First-principles data

Compound & Symmetry & Case & Functional & Result \\
\hline
NiCu2 & Immm & (010) surface, 3.5 Å film & vdW-DF-cx & density of states N(E) averaged over approximately EF ± 0.2 eV 0.956 states/eV per atom \\
LiBeAs & - & (100) film, approximately 9 Å thick, indexed in the unit cell of the ordered structure & DFT-PBE & length of lattice vector a 3.753 Å; lattice constant b 6.217 Å; average nearest-neighbor distance ⟨dNN⟩ 2.376 Å; distance between the outermost atomic planes 7.715 Å \\